Simulation summary

compound & symmetry & experiment & method & result \\
\hline
KNaBe2F6 & P1 & - & r²SCAN+rVV10 & static permittivity 5.6 \\
SrBrCl & #129 & - & DFT-PBEsol & volume 27.5 Å³ per atom \\
rocksalt SnSe & - & SnSe (Pnma): formation enthalpy -88.7 kJ/mol, or -0.46 eV/atom (298.15 K) & HSE06+D3 & energy of formation -0.46 eV per atom \\
Zr$_2$CTe$_2$ & #166 & - & r²SCAN+rVV10 & density 6.77 g/cm³; energy above competing phases 128 meV/atom; cohesive energy 5.86 eV/atom; states at Fermi level 0.64 per eV per atom \\
Th$_2$CTe & #166 & - & vdW-DF3-opt2 & density 10.23 g/cm³; energy above competing phases -96 meV/atom; states at Fermi level 0.23 per eV per atom \\
AuPd$_3$SrK & #160 & - & DFT (r2SCAN) & density 8.64 g/cm³; cohesive energy 3.55 eV/atom; states at Fermi level 0.276 per eV per atom \\
Sn$_3$Pt$_4$As$_2$Se$_3$ & #146 & - & DFT (r2SCAN) & net moment 0.00 μB per atom \\
PdTaTe$_5$ & #63 & - & r²SCAN+rVV10 & net moment 0.00 μB per atom \\